Calculated properties

crystal & symmetry & case & method & net moment [μB per atom] \\
\hline
Cr2Se2ClI & Pmm2 & sheet, 1 layer & r2SCAN+rVV10 & 1.00 \\
Ni$_2$PtFe$_3$ & - & (110) surface slab, film thickness ~7 Å, plane indexed on the ordered lattice, W replacing the outermost Fe atoms & HISS & 0.56 \\
Co2Ni & - & (001) film, about 10 Å thick ({100} on the underlying cubic axes) & HSE06 & 1.54 \\
Ti2Mn2VFeAl2 & P-4m2 & - & MS2 & 0.86 \\